Simulation summary

crystal, system, theory, remark, result
Cl interstitial at the TiSi(001)/Si(111) interface, 1.95·10¹⁴ at./cm², DFT-r2SCAN, another sort of site lies lower; the contact is strongly strained; an idealized interface; this method failed its lab check, "E(interstitial in Si interior) − E(main interface site) 1.08 eV; interstitial site energy at the interface, referenced to the main interface site 0.00 eV; relative energy when substituting for Si in the first TiSi atomic layer (main interface site = 0) -1.18 eV; relative energy of an interstitial in the bulk of TiSi (main interface site as zero) 2.05 eV; energy change on moving the impurity from the main interface site to the Si site in the bulk of TiSi 0.32 eV"
Cl interstitial at the A-type NiSi2(111)/Si(111) interface, 1.95·10¹⁴ at./cm², DFT-r2SCAN, another sort of site lies lower; an idealized interface; this method failed its lab check, "E(interstitial in Si interior) − E(main interface site) 0.51 eV; interstitial site energy at the interface, referenced to the main interface site 0.00 eV; relative energy when substituting for Si in the first NiSi2 atomic layer (main interface site = 0) -0.81 eV; relative energy of an interstitial in the bulk of NiSi2 (main interface site as zero) 3.22 eV; energy change on moving the impurity from the main interface site to the Si site in the bulk of NiSi2 0.95 eV"